Calculated properties

unsupported (101) nanosheet comprising 6 cationic layers of t-HfO2 (P42/nmc), indexed on a 3.6 × 3.6 × 5.2 Å cell, bare, doped with 1 Al for Hf and 1 F for O per 45 Å² cell, dopants in the outermost cation layer
functional: LDA on r2SCAN+rVV10 geometries
remark: the same calculation in r2SCAN+rVV10 missed its lab check; the doped film is only metastable; the doped film is only metastable with the dopants in the middle
dopant segregation energy referenced to the central layers of the film (negative values favour segregation): -0.957 eV per Al

free-standing ZrO2 slab (parent phase: polar orthorhombic Pca21, orientation: (100), cation layers: 6), polar axis c, 1×2 cell, bare, doped with 2 Al for Zr and 1 O vacancy per 51 Å² cell, dopants in the second cation layer
functional: r2SCAN+rVV10
remark: this method missed its lab check; the doped film is only metastable; includes the doped film's leaving its phase with the dopants in the middle
dopant segregation energy referenced to the central layers of the film (negative values favour segregation): 0.052 eV per Al